Computed values

GGA-PBEsol predicts that Ba2SrPbPt2O6 (Cm) has a K0 of 104 GPa.
rVV10 gives Zr2S3Te (P3m1) a K0 of 35 GPa.
PET-OMat-S (machine-learned potential) predicts that monoclinic Cu5Ge (C2/m) has a K0 of 119 GPa.
PET-OMAD-S+D3(BJ) (machine-learned potential) predicts that monoclinic As8Ca5 (C2/m) has a K0 of 54 GPa.
PET-OMAD-S (machine-learned potential) predicts that rhombohedral Ge5SSe3Te (R3m) has a K0 of 43 GPa.
SevenNet-l3i5 (machine-learned potential) gives tetragonal MoPt2Ru4Ta (I4/mmm) a K0 of 267 GPa.
PET-MAD-S 1.6 (machine-learned potential) gives tetragonal AgP2Pt5Y2 (I4mm) a K0 of 143 GPa.
GGA-PBEsol predicts that rhombohedral AlO4ScZn (R3m) has a K0 of 186 GPa.